DFT results

HISS run on interstitial H near the interface of amorphous Al2O3 on amorphous SiO2, 1.5 Å into the amorphous SiO2 from interface 2, bonded to 1 O at charge +1, bonded to 1 Al at charge -1 (remark: one site in one model; shallow levels aren't counted) finished: lowest-formation-energy charge state with the Fermi level at the valence band edge of amorphous Al2O3 = 1 e, stable defect charge for the Fermi level at the bottom of the conduction band of amorphous Al2O3 = -1 e